Simulation summary

SevenNet-l3i5+D3(BJ) (machine-learned potential) run on AgGaSeS (I2₁2₁2₁) finished: energy of mixing ΔE_mix (reference states: AgGaS₂ and AgGaSe₂, both in space group I4̄2d) = 5.050 meV per atom